DFT results

Within DFT-r2SCAN, Sc4CuZnGa2 in R-3m is found to have an energy of formation of -0.53 eV per atom.